Simulation summary

* thallium neptunium zirconium selenide (Tl2Np2ZrSe6) (C2/m): r2SCAN+rVV10 average partial charge on thallium by Bader partitioning 0.59 e, average partial charge on neptunium by Bader partitioning 1.78 e, average partial charge on zirconium by Bader partitioning 2.02 e, average partial charge on selenium by Bader partitioning -1.13 e
* PdCu3Zn4 (P4/mmm): r2SCAN average partial charge on palladium by Bader partitioning -0.63 e, average partial charge on copper by Bader partitioning -0.13 e, average partial charge on zinc by Bader partitioning 0.26 e
* Y-Pd-Cu compound YPdCu (Cmcm): r2SCAN average partial charge on yttrium by Bader partitioning 1.68 e, average partial charge on palladium by Bader partitioning -1.34 e, average partial charge on copper by Bader partitioning -0.34 e
* Sr-Rh-Pd compound Sr6RhPd (C2/m): r2SCAN+rVV10 average partial charge on strontium by Bader partitioning 0.86 e, average partial charge on rhodium by Bader partitioning -2.85 e, average partial charge on palladium by Bader partitioning -2.31 e
* HfZrS (C2/m): r2SCAN average partial charge on hafnium by Bader partitioning 0.65 e, average partial charge on zirconium by Bader partitioning 0.88 e, average partial charge on sulfur by Bader partitioning -1.53 e
* C4H10Cu2I2N2 (C2/c): r2SCAN+rVV10 average partial charge on nitrogen by Bader partitioning -1.09 e, average partial charge on hydrogen by Bader partitioning 0.10 e, average partial charge on copper by Bader partitioning 0.41 e, average partial charge on carbon by Bader partitioning 0.31 e, average partial charge on iodine by Bader partitioning -0.45 e
* Ti2Mn4Ge3C3 (C2/c): r2SCAN average partial charge on titanium by Bader partitioning 1.58 e, average partial charge on manganese by Bader partitioning 0.91 e, average partial charge on germanium by Bader partitioning -0.64 e, average partial charge on carbon by Bader partitioning -1.63 e
* RbGeBr3 (R3m): r2SCAN+rVV10 average partial charge on rubidium by Bader partitioning 0.89 e, average partial charge on germanium by Bader partitioning 0.98 e, average partial charge on bromine by Bader partitioning -0.62 e
* lanthanum rhodium silicide (La3RhSi3) (C2/m): r2SCAN average partial charge on lanthanum by Bader partitioning 1.30 e, average partial charge on rhodium by Bader partitioning -1.35 e, average partial charge on silicon by Bader partitioning -0.85 e
* Y3Co4Ga2 (C2/m): r2SCAN average partial charge on yttrium by Bader partitioning 1.56 e, average partial charge on cobalt by Bader partitioning -0.85 e, average partial charge on gallium by Bader partitioning -0.64 e
* Cu-Al compound CuAl (Pm-3m): r2SCAN average partial charge on copper by Bader partitioning -1.54 e, average partial charge on aluminum by Bader partitioning 1.54 e
* Sr2ZnMoN4 (Pmmn): r2SCAN average partial charge on strontium by Bader partitioning 1.51 e, average partial charge on zinc by Bader partitioning 1.07 e, average partial charge on molybdenum by Bader partitioning 2.11 e, average partial charge on nitrogen by Bader partitioning -1.55 e
* rubidium lithium uranium selenide (RbLiUSe3) (Cmcm): r2SCAN+rVV10 average partial charge on rubidium by Bader partitioning 0.82 e, average partial charge on lithium by Bader partitioning 0.87 e, average partial charge on uranium by Bader partitioning 1.99 e, average partial charge on selenium by Bader partitioning -1.22 e
* gallium aluminum telluride (Ga2AlTe3) (C2/m): r2SCAN+rVV10 average partial charge on gallium by Bader partitioning 0.49 e, average partial charge on tellurium by Bader partitioning -0.77 e
* Ti-Cr-Al compound TiCrAl6 (P4/mmm): r2SCAN average partial charge on titanium by Bader partitioning 0.88 e, average partial charge on chromium by Bader partitioning -0.08 e, average partial charge on aluminum by Bader partitioning -0.13 e
* Pt2ZnIn (P4/mmm): r2SCAN average partial charge on platinum by Bader partitioning -0.77 e, average partial charge on zinc by Bader partitioning 0.67 e, average partial charge on indium by Bader partitioning 0.86 e